DFT results

Calculations on Sn₄STe₃ (space group R3̄m) with LDA yield a formation energy per atom of -0.3 eV atom⁻¹.
Calculations on NiAlP (space group F4̄3m) with LDA yield a formation energy per atom of -0.6 eV atom⁻¹.
Calculations on wolframite InNbO₄ with LDA yield a formation energy per atom of -2.6 eV atom⁻¹.
With LDA, we obtain for Ti2PtNiAl2 (space group P-6m2) (remark: doubtful: it includes the strain energy of another functional's geometry) a formation energy per atom of -0.7 eV atom⁻¹.
Calculations on BiSbTi₄O₁₁ (space group Cm) with HSE06 yield a formation energy per atom of -2.6 eV atom⁻¹.
With N12, we obtain for Pb₂HgSSe₂ (space group P3m1) a formation energy per atom of -0.2 eV atom⁻¹.
Calculations on B₂NP (space group Pmn2₁) with PBEsol+D3(BJ) yield a formation energy per atom of -0.6 eV atom⁻¹.
With PBEsol, we obtain for In₂Au₃Sb₅ (space group R3m) a formation energy per atom of 0.1 eV atom⁻¹.
Calculations on In7P4As2Sb (space group R3m) with r2SCAN yield a formation energy per atom of -0.3 eV atom⁻¹.
Calculations on Ag₂CdGeS₂Se₂ (space group Fmm2) with r²SCAN+SOC (remark: doubtful: it includes the strain energy of another functional's geometry) yield a formation energy per atom of -0.4 eV atom⁻¹.
Calculations on CoPb2I6 (space group C2/m) with PBEsol (remark: doubtful: it includes the strain energy of another functional's geometry) yield a formation energy per atom of -0.6 eV atom⁻¹.
Calculations on ZrRuCoP₂ (space group I4̄m2) with r²SCAN+rVV10 yield a formation energy per atom of -0.9 eV atom⁻¹.
With rVV10, we obtain for Ge₃STe₅ (space group P3m1) a formation energy per atom of 0.0 eV atom⁻¹.
Calculations on LaScIn₂N₄ (space group C2/m) with PET-OMat-S+D3(BJ) (machine-learned potential) yield a formation energy per atom of -0.8 eV atom⁻¹.
Calculations on Al₅N₂As₂Sb (space group R3m) with LDA (remark: doubtful: it includes the strain energy of another functional's geometry) yield a formation energy per atom of -0.4 eV atom⁻¹.
With r2SCAN, we obtain for LiIn₂NbO₆ (space group R3) a formation energy per atom of -2.2 eV atom⁻¹.